Computed values

Formula; Space group; Case; Functional; Remark; Result
In2Ga2P2AsSb; C2; 3 + 3 superlattice; TASK; -; hole effective mass (harmonic mean over directions) 0.182 mₑ
TiNbCu4Al2; P4/mmm; (1,1) superlattice; MACE-MPA-0 (machine-learned potential); -; "c44 99.02 GPa; Poisson's ratio from the Hill-averaged bulk and shear moduli 0.318; longitudinal sound speed in the polycrystalline material 5.627 km s⁻¹; shear sound speed (polycrystalline) 2.906 km s⁻¹; Debye temperature derived from elastic moduli 404.1 K"
WC-type ruthenium carbide; -; -; AM05; -; volume 9.6 Å³ per atom
ordered HfAuIn0.5Ga0.5; R3m; (1,1) superlattice; DFT-LDA; -; hole effective mass (harmonic mean over directions) 0.749 mₑ
cobalt monosilicide; C2/m; -; GGA-PBEsol; -; volume 11.5 Å³ per atom
Li2LaYCu4P4; P-3m1; 2 + 2 superlattice; r²SCAN; -; E_f -0.92 eV atom⁻¹
ReMoB2; I-4m2; (1,1) superlattice; MACE-MPA-0 (machine-learned potential); -; bulk modulus K 407 GPa
ZnCd5S2Te4; P3m1; -; r²SCAN; -; calculated band gap E_g 0.64 eV
Cr2P; Fm-3m; -; RPA@PBEsol; doubtful: it includes the strain energy of another functional's geometry; E_f -0.05 eV atom⁻¹
TiAg; Pmma; -; MS2; -; net spin moment 0.64 Bohr magnetons per atom
BaMg2AuCd; I4mm; -; SevenNet-0 (machine-learned potential); doubtful: it relaxed to a cell whose proportions differ from the given one's by over 8%; E_f -0.42 eV atom⁻¹
tantalum arsenide; Pnma; -; HSE; -; volume 17.6 Å³ per atom